First-principles data

compound & space group & case & functional & index of refraction n(λ → ∞) at the independent-particle level & long-wavelength birefringence in the independent-particle approximation & measured \\
\hline
monoclinic Sb2O5 & No. 15 & gap: G0W0, wavelength: 589, thickness: 500 & r2SCAN with independent particles and G0W0's gap, at long wavelengths & 1.99 & 0.064 & refractive index 2 (at 589 nm) \\
tetragonal CdGaAlS4 & No. 82 & gap: G0W0, wavelength: 589, thickness: 500 & r2SCAN with independent particles and G0W0's gap, at long wavelengths & 2.17 & 0.011 & - \\
NbVO5 & Pnma & gap: HSE06, wavelength: 589, thickness: 500 & r2SCAN with independent particles and HSE06's gap, at long wavelengths & 2.12 & 0.025 & - \\
tetragonal Ag2CdO4 & No. 88 & gap: HSE06, wavelength: 589, thickness: 500 & r2SCAN with independent particles and HSE06's gap, at long wavelengths & 2.78 & 0.367 & - \\
monoclinic Ba2GeTe2Se2 & No. 11 & gap: G0W0, wavelength: 480, thickness: 500 & r2SCAN with independent particles and G0W0's gap, at long wavelengths & 2.45 & 0.163 & - \\
tetragonal Zn2TeSe & No. 115 & gap: G0W0, wavelength: 480, thickness: 500 & r2SCAN with independent particles and G0W0's gap, at long wavelengths & 2.55 & 0.003 & - \\
monoclinic Sr2BiFeO6 & No. 14 & gap: HSE06, wavelength: 589, thickness: 500 & r2SCAN+U with independent particles and HSE06's gap, at long wavelengths & 2.29 & 0.052 & - \\
orthorhombic Cs2Mg3Te4 & No. 72 & gap: G0W0, wavelength: 589, thickness: 500 & r2SCAN+rVV10 with independent particles and G0W0's gap, at long wavelengths & 2.08 & 0.001 & - \\
Cs2Se2O7 & P1 & gap: HSE06, wavelength: 589, thickness: 500 & r2SCAN with independent particles and HSE06's gap, at long wavelengths & 1.61 & 0.018 & - \\
Li3Mo4O5N3 & C2/m & gap: HSE06, wavelength: 589, thickness: 500 & r2SCAN with independent particles and HSE06's gap, at long wavelengths & 3.05 & 1.000 & - \\